Simulation summary

Crystal & Method & Remark & Electron barrier [eV] & Hole barrier [eV] \\
\hline
monolayer PdSe2 on Bi(0001) & r2SCAN+rVV10 with HSE06 band edges & this method failed a lab check: a barrier's change between two contacts, against spectra & 0.727 & 1.52 \\